{"formula": "ordered CdGeAs₀.₅P₁.₅", "sg": "C2", "xc": "r²SCAN, without spin-orbit coupling, over all directions", "electron effective mass m* [mₑ]": 0.09}
{"formula": "Ag2 K2 Se4 Sn1", "sg": "P2/c", "xc": "HSE06", "computed energy band gap [eV]": 1.8, "lab value": "Ag2 K2 Se4 Sn1 (monoclinic): band gap 1.8 eV (single crystal)"}
{"formula": "Ca8 O38 Sb1 Ta11(110) surface", "sg": "P2", "xc": "r²SCAN", "surface energy [J/m2]": 1.1}
{"formula": "Cd1 Ga1 Sb1 Te1", "sg": "R3m", "xc": "HSE06", "N_v*K* for holes (HSE06)": 1.1, "m_h* in the lightest direction (HSE06) [mₑ]": 0.17, "largest eigenvalue of the HSE06 hole effective mass tensor [mₑ]": 0.98, "minimum vertical separation between the two highest valence bands near the VBM (HSE06) [eV]": 0.12, "assured hole complexity factor calculated with the HSE06 hybrid functional": 1.1, "assured DOS mass m_d* for holes from HSE06 [mₑ]": 0.24}
{"formula": "Hg1 Si1 Te4 Tl2", "sg": "I-42m", "xc": "r²SCAN", "density ρ [g/cm3]": 7.29, "energy relative to the most stable decomposition products [meV per atom]": -4, "cohesive energy E_c [eV per atom]": 2.57, "lab value": "density 7.687 g/cm³ (tetragonal, X-ray density)"}
{"formula": "Cu2 Ge1 S2 Te2 Zn1", "sg": "C2", "xc": "r²SCAN", "net magnetization [Bohr magnetons per atom]": 0.0}
{"formula": "Mo15 O48 V1 Y16", "sg": "P-1", "xc": "r²SCAN+U", "modulus of rigidity [GPa]": 68, "Young modulus [GPa]": 183}
{"formula": "B3 In1 O6(021) surface", "sg": "C2", "xc": "r²SCAN", "surface energy [J/m2]": 0.9}
{"formula": "Ho1 Rh2(311) surface", "sg": "Fd-3m", "xc": "r²SCAN", "DFT-r2SCAN adsorption energy of atomic hydrogen [eV]": -0.97, "DFT-r2SCAN adsorption energy of atomic sulfur [eV]": -3.466, "r2SCAN-calculated ΔΔE_ads(H − S) [eV]": 2.50}
{"formula": "Hf2 N1 Ti1", "sg": "P6₃/mmc", "xc": "r²SCAN", "V/N [Å³/atom]": 16}
{"formula": "Fe2 Zn1", "sg": "Cmcm", "xc": "r²SCAN", "V/N [Å³/atom]": 12}
{"formula": "ordered In₀.₅Al₀.₅Bi", "sg": "I-42d", "xc": "r²SCAN", "enthalpy of formation [eV per atom]": 0.0}
{"formula": "Ca16Al24Cr3O60(SO4)", "sg": "I-4", "xc": "r²SCAN", "enthalpy of formation [eV per atom]": -3.1}
{"formula": "Cu1 La2 O12 Se4(102) surface", "sg": "P2₁/c", "xc": "r²SCAN", "non-dissociative H₂ adsorption energy with the r2SCAN functional [eV]": -0.11}
{"formula": "Ca2 Mg7(0001) surface", "sg": "R-3m", "xc": "r²SCAN", "surface energy [J/m2]": 0.6}
{"formula": "S2 Se1 Sn1 Tl2", "sg": "C2/m", "xc": "r²SCAN", "density ρ [g/cm3]": 6.35, "energy relative to the most stable decomposition products [meV per atom]": 7, "cohesive energy E_c [eV per atom]": 3.13}
{"formula": "Mg1 Ni1 O6 Si2", "sg": "C2/c", "xc": "r²SCAN+U", "net magnetization [Bohr magnetons per atom]": 0.0}
{"formula": "C1 Sc1 Ta1", "sg": "P3m1", "xc": "r²SCAN+rVV10", "maximum magnetic moment on an individual atom [Bohr magnetons]": 0.09, "saturation magnetisation μ_0M_s [T]": 0.10, "abs((N_↑ − N_↓)/(N_↑ + N_↓)) at E_F [%]": 68}
{"formula": "Ag8 F48 Tc1 V7", "sg": "P-1", "xc": "r²SCAN", "modulus of rigidity [GPa]": 8, "Young modulus [GPa]": 20}
{"formula": "HfTaRe2", "sg": "Fm-3m", "xc": "r²SCAN", "density ρ [g/cm3]": 18.22, "energy relative to the most stable decomposition products [meV per atom]": 6, "cohesive energy E_c [eV per atom]": 7.73, "density of states at the Fermi energy [per eV per atom]": 0.54}
{"formula": "LuScO2I2", "sg": "C2/m", "xc": "r²SCAN+rVV10", "net magnetization [Bohr magnetons per atom]": 0.0}
{"formula": "Pr2Ti3O8Br2", "sg": "Pbcn", "xc": "r²SCAN", "remark": "4f moments left out", "net magnetization [Bohr magnetons per atom]": 0.0}
{"formula": "Al2 S6 Zn3(01-12) surface", "sg": "R3", "xc": "r²SCAN+rVV10", "surface energy [J/m2]": 0.9}
{"formula": "Mg7Zn4GeO12", "sg": "P3m1", "xc": "r²SCANh", "computed band gap including spin-orbit coupling [eV]": 2.41, "density ρ [g/cm3]": 4.95, "energy relative to the most stable decomposition products [meV per atom]": 166}